Computed values

Compound & Symmetry & System & Theory & Remark & Result \\
\hline
LiBa$_2$CuO$_4$ & P4/mmm, no. 123 & - & r2SCAN & doubtful & average electron effective mass 1.43 m0 \\
HgCu$_2$SbSe$_2$S$_2$ & Fmm2, no. 42 & periodic 1/1 multilayer & PBEsol & - & reflectivity at 589 nm 37.43 %; refractive index at 589 nm 3.271; extinction coefficient κ (λ = 589 nm) 1.633; refractive index at 193 nm 1.694; extinction coefficient κ (λ = 193 nm) 1.969 \\